formula & space group & case & functional & electron affinity [eV] \\
\hline
BiNaS2 & Fdd2, #43 & (100)-oriented surface, 9.9-Å-thick slab & PBE & 3.76 \\